{"formula": "bare Ru(0001) surface", "case": "band of the antisymmetric deformation of CH3 bonded to O (2 modes per cell) at the reacting site before the step OMe* + H* → MeOH (earlier: MeOH dissociates at a bond to H), A_cell = 1.0 nm²", "xc": "r²SCAN+rVV10", "remark": "such values missed their lab check in r2SCAN+rVV10", "ω_harm (intensity-weighted mean) [cm⁻¹]": 1463, "harmonic band position after H → D exchange [cm⁻¹]": 1057}